First-principles data

Crystal; Case; Method; Remark; Gain of s electrons in the atom's sphere (relative to the same atom without the defect)
a-InGaO (In:Ga = 1:5); "Ga atom (with a share of the trapped electrons; neighbours O at 1.87, 1.88 and 1.92 Å; nearest metal Ga at 2.41 Å; 2.88 Å from the defect) at interstitial H (charge -1; as a hydroxyl; nearest metals Ga at 2.6 Å, Ga at 2.7 Å, Ga at 2.8 Å, Ga at 2.9 Å and Ga at 3.0 Å)"; r2SCAN meta-GGA; "a learned potential made the glass; metals trap two of the electrons, and in HSE06 such forms are almost never as stable as charge +1; includes a lasting rearrangement of the glass"; 0.10
a-GaZnO (Ga:Zn = 1:5); "Zn atom (with a share of the trapped electrons; neighbours O at 1.97, 1.98 and 2.16 Å; nearest metal Zn at 2.48 Å; 1.66 Å from the defect) at an O vacancy holding one H (charge -1; as H on metal; the missing O was bonded to 4 Zn; nearest metals Zn at 1.6 Å, Zn at 1.7 Å, Zn at 1.7 Å, Zn at 2.2 Å and Zn at 3.5 Å)"; r2SCAN meta-GGA; "a learned potential made the glass; metals trap two of the electrons, and in HSE06 such forms are almost never as stable as charge +1"; 0.08
amorphous In-Ga-Zn oxide (In:Ga:Zn = 1:1:4); "In atom (with a share of the trapped electrons; neighbours O at 2.06, 2.09 and 2.13 Å; nearest metal Zn at 2.76 Å; 1.78 Å from the defect) at an O vacancy (charge 0; the missing O was bonded to 1 In and 2 Zn; nearest metals Zn at 1.6 Å, Zn at 1.7 Å, In at 1.8 Å, Zn at 2.8 Å and In at 3.0 Å)"; r2SCAN meta-GGA; a learned potential made the glass; 0.08
a-GaZnO (Ga:Zn = 1:1); "Zn atom (with a share of the trapped electrons; neighbours O at 1.92, 2.05 and 2.29 Å; nearest metal Ga at 2.33 Å; 4.18 Å from the defect) at interstitial H (charge -1; as a hydroxyl; nearest metals Zn at 2.4 Å, Zn at 2.4 Å, Zn at 2.5 Å, Zn at 2.6 Å and Ga at 2.7 Å)"; r2SCAN meta-GGA; "a learned potential made the glass; metals trap two of the electrons; includes a lasting rearrangement of the glass"; 0.10
a-InZnO (In:Zn = 1:3); "Zn atom (with a share of the trapped electrons; neighbours O at 1.90 and 2.05 Å; nearest metal Zn at 2.45 Å; 1.75 Å from the defect) at an O vacancy (charge 0; the missing O was bonded to 1 In and 3 Zn; nearest metals Zn at 1.8 Å, Zn at 1.9 Å, In at 2.2 Å, Zn at 2.8 Å and Zn at 3.4 Å)"; r2SCAN meta-GGA; a learned potential made the glass; 0.11
amorphous 1:3:2 indium-gallium-zinc oxide; "In atom (with a share of the trapped electrons; neighbours O at 2.12, 2.14, 2.21 and 2.33 Å; nearest metal In at 2.91 Å; 1.77 Å from the defect) at an O vacancy (charge 0; the missing O was bonded to 2 In and 1 Ga; nearest metals In at 1.3 Å, In at 1.8 Å, Ga at 2.9 Å, Zn at 3.3 Å and Zn at 3.5 Å)"; r2SCAN meta-GGA; a learned potential made the glass; 0.08
a-InGaO (In:Ga = 2:1); "Ga atom (with a share of the trapped electrons; neighbours O at 1.91, 2.01, 2.09 and 2.29 Å; nearest metal Ga at 2.92 Å; 1.55 Å from the defect) at an O vacancy (charge 0; the missing O was bonded to 2 In and 2 Ga; nearest metals Ga at 1.6 Å, In at 2.1 Å, Ga at 2.2 Å, In at 2.4 Å and Ga at 3.4 Å)"; r2SCAN meta-GGA; "a learned potential made the glass; the structure isn't a minimum in HSE06"; 0.11
amorphous 1:1:2 indium-gallium-zinc oxide; "In atom (with a share of the trapped electrons; neighbours O at 2.11, 2.12 and 2.39 Å; nearest metal Zn at 2.68 Å; 1.38 Å from the defect) at an O vacancy with one H 4.8 Å away (charge -1; as H on metal; the missing O was bonded to 1 In and 2 Zn; the metals nearest to the vacant site are In at 1.4 Å, Zn at 2.0 Å, Zn at 2.5 Å, Zn at 3.1 Å and Zn at 3.3 Å)"; r2SCAN meta-GGA; "a learned potential made the glass; metals trap two of the electrons, and in HSE06 such forms are almost never as stable as charge +1"; 0.20
amorphous In-Ga-Zn oxide (In:Ga:Zn = 2:3:1); "In atom (with a share of the trapped electrons; neighbours O at 2.11, 2.14, 2.16 and 2.24 Å; nearest metal In at 2.75 Å; 4.32 Å from the defect) at interstitial H (charge -1; as a hydroxyl; nearest metals Ga at 2.5 Å, In at 2.7 Å, Ga at 2.9 Å, In at 2.9 Å and Ga at 3.1 Å)"; r2SCAN meta-GGA; "a learned potential made the glass; metals trap two of the electrons, and in HSE06 such forms are almost never as stable as charge +1"; 0.11
a-InZnO (In:Zn = 1:2); "In atom (with a share of the trapped electrons; neighbours O at 2.22, 2.23 and 2.26 Å; nearest metal Zn at 2.87 Å; 4.03 Å from the defect) at an O vacancy holding one H (charge -1; as H on metal; the missing O was bonded to 4 Zn; nearest metals Zn at 1.7 Å, Zn at 1.8 Å, Zn at 2.3 Å, Zn at 3.2 Å and Zn at 3.4 Å)"; r2SCAN meta-GGA; "a learned potential made the glass; it may ionize in a larger cell; metals trap two of the electrons, and in HSE06 such forms are almost never as stable as charge +1; includes a lasting rearrangement of the glass"; 0.32